Calculated properties

## Na2PtH4 (I4/mmm)
DFT (r2SCAN) results
calculated least direct gap: 2.58 eV

## CdB21N21 (P-6)
hybrid DFT (HSE06) results
calculated least direct gap: 4.18 eV